Calculated properties

a-HfO₂ with an OH site density of 6.7 sites/nm², methoxo(methyl)bis(methylcyclopentadienyl)hafnium adsorbed on a full inhibitor layer of (dimethylamino)trimethylsilane (bound by SiMe3(NMe2) + H* → SiC3H9* + C2H7N; 2.5 per nm²), less one molecule per cell,, in-plane cell area 1.19 nm² by HSE06-D3(BJ)//r2SCAN+rVV10 (remark: not checked against measurements; one patch of a glass that a learned potential made) => E_ads of the molecule (negative = bound) -1.38 eV
InGaZnO₄ in the amorphous phase, O atom (neighbours Ga at 1.81 Å (which has 4 O), Zn at 1.86 Å (3 O), Zn at 2.03 Å (4 O); 3.14 Å from the defect) at an O vacancy (charge 0; the missing O was bonded to 1 In, 1 Ga and 1 Zn; nearest metals In at 1.6 Å, Ga at 1.7 Å, Zn at 2.2 Å, Zn at 3.0 Å and Ga at 3.6 Å) by r²SCAN (remark: such values missed their lab check; a learned potential made the glass) => ¹⁷O quadrupolar coupling constant C_Q 4.48 MHz, η (EFG) 0.64
a single Mo adatom on Ru(0001) with Cu in a quarter of its top layer by r2SCAN+rVV10 (remark: the slab's magnetism may be an artefact; the added element's arrangement is assumed) => shortest adatom–Ru bond length at the saddle point of the hop with the lowest activation energy 2.15 angstrom, adatom z coordinate at the saddle point of the easiest hop, with the clean surface's topmost atom at z = 0 1.52 angstrom, Bader charge at the transition state of the lowest-barrier hop 0.51 e, magnitude of the Hirshfeld atomic spin population N↑ − N↓ of the adatom at the easiest hop's saddle point 0.12 Bohr magnetons
a-Y₂O₃/a-SiO₂ stack, mean line of the regular O atoms inside the amorphous SiO2 in a stack by r2SCAN ΔSCF on HSE06 geometries (remark: one small model of the interface; includes this model's interface dipole) => O 1s core-level binding energy referenced to the a-Y₂O₃ VBM (calibrated against one experimental line) 531.04 eV
Mo(NH)F(ad) → MoNF(ad) + H(ad) on β-Mo₂N(001) (Mo/N-terminated) by harmonic transition-state theory on optB88-vdW//rev-vdW-DF2 (remark: the same calculation in rev-vdW-DF2 missed its lab check on barriers) => 200 °C forward rate constant, log10(k/s⁻¹) 1.5, 300 °C forward rate constant, log10(k/s⁻¹) 3.6, 400 °C forward rate constant, log10(k/s⁻¹) 5.0, lg(k_rev/s⁻¹) at 300 °C, site-normalised, unit coverages 3.7
an isolated pair of neutral Be and V atoms, lowest electronic state found, spin-unrestricted by scalar-relativistic r2SCAN => net number of unpaired electrons at 0.8 Å 1, net number of unpaired electrons at 0.9 Å 1, net number of unpaired electrons at 1 Å 1, net number of unpaired electrons at 1.1 Å 1, net number of unpaired electrons at 1.2 Å 1, net number of unpaired electrons at 1.3 Å 3
gaseous Ru(OH), name: hydroxoruthenium by ωB97M-V//ωB97X-D3(BJ) (remark: not checked against measurements) => VIE 7.80 eV, adiabatic IP 7.68 eV
CH₃-terminated amorphous SiO₂ (4.1 Si-CH₃ nm⁻²), O atom (in OH; bonded to H, and to C of the surface; donating an H bond to O) of reacted O3 (split into CH3O (with CH3 from the slab, with no bond to the surface) and O2 (on C and Si)), 0.69 nm⁻² coverage by r2SCAN ΔSCF on r2SCAN+rVV10 geometries (remark: its lab check passed, but had no case like this; one small patch, and a learned potential made the glass; other products may be lower) => O 1s binding energy (referenced to the vacuum level of the adsorbate-free surface, calibrated to one measured line) 538.24 eV, O 1s relative binding energy (substrate line set to zero) 0.91 eV, O 1s initial-state shift vs. the substrate line 0.22 eV, final-state component of the O 1s CLS (referenced to the substrate line) 0.69 eV
clean NiSi(010) surface (indexed in Pnma with b as the shortest axis), Cl atom (bonded to Ti, and to Ni of the surface) of intact adsorbed TiCl4, 0.89 nm⁻² coverage by RPBE ΔSCF on r2SCAN+rVV10 geometries (remark: its lab check passed, but had no case like this; the thin slab distorts; the surface is metastable, as it has a lower form; may be in another magnetic state; at best metastable, as a reacted form is lower) => Fermi-referenced Cl 2p3/2 XPS binding energy calibrated to a single measured peak 198.53 eV
thermal ALD of RuAl on Al-terminated RuAl(100) from RuF5, then AlCl3, then H2, doses: 10 Pa for 2 s then 100 Pa for 10 s then 100 Pa for 10 s, with 5 s purges by a mean-field microkinetic model on r2SCAN+rVV10//rev-vdW-DF2 (worse than guessing on published processes) (remark: this model missed its lab check; saturation is unsure, as dense layers rebuild the surface; no growth of RuAl, with solid AlF3 favoured; that may be false, as this functional puts deposition too far uphill; not yet steady) => net growth per cycle (GPC) of Al at 400 °C -0.014 atoms/nm², net growth per cycle (GPC) of Ru at 400 °C 0.00 atoms/nm²
Sc-substituted wurtzite GaN (16.7% cation-site substitution), (0001) film, -3% biaxial strain, one Ga₄₀Sc₈N₄₈ SQS by LDA (remark: the same calculation in HSE06 missed its lab check) => calculated E_g (counting any defect levels) 2.61 eV
hydroxylated monoclinic ZrO2(-111), with 4.5 bridging OH per nm², C atom (bonded to H and 2 C) of intact adsorbed hexafluoroacetylacetone (enol), coverage 0.75 per nm² by r2SCAN+rVV10 (remark: at best metastable, as a reacted form is lower; a bond of the surface opens) => internuclear distance of the carbon-hydrogen bond 1.08 angstrom, smallest bonded C–C distance 1.34 angstrom, longest C–C bond length 1.50 angstrom, z − z(top heavy atom of the adsorbate-free surface) 2.1 angstrom
gas-phase dissociative ionization e⁻ + InMe2(NEtMe) → InMe(NEtMe) + CH3⁺ + 2 e⁻ by B2GP-PLYP-D3(BJ)//ωB97X-D3(BJ) (remark: not checked against measurements) => thermochemical threshold at 0 K 12.41 eV
surface dissociation of adsorbed N₂ to 2 adsorbed N atoms on the silicon-terminated (111) facet of CoSi₂ by rev-vdW-DF2 (remark: not checked against measurements; the surface itself rearranges) => ΔE_r (each adsorbed species calculated separately) 0.89 eV
amorphous InZnO_x (In/Zn = 1/2), In atom (bonded to 5 O; 2.58 Å from the defect) at interstitial H (charge +1; as a hydroxyl; nearest metals Zn at 2.3 Å, In at 2.6 Å, In at 2.8 Å, In at 2.9 Å and Zn at 3.2 Å) by HSE06 on r2SCAN geometries (remark: such values missed their lab check, which had only other elements; a learned potential made the glass) => ¹¹⁵In quadrupole coupling C_Q (eQV_zz/h) 214 MHz
reaction MoO2(acac)2(g) + 3 H2O(g) → Mo(s) + 1/2 C2H4(g) + 9 HCHO(g), acac: acetylacetonate by rev-vdW-DF2 (remark: this method missed its lab check, putting depositions too far uphill) => reaction energy without zero-point or thermal corrections 11.94 eV, reaction free energy at 200 °C with each gas at 1 bar 6.81 eV, reaction free energy at 300 °C with each gas at 1 bar 5.90 eV, reaction free energy at 400 °C with each gas at 1 bar 5.01 eV